According to r2SCAN, of the electrons alone, at long wavelengths, BaZrN2 (P4/nmm) has a linear birefringence of 0.052 and a n of 2.609.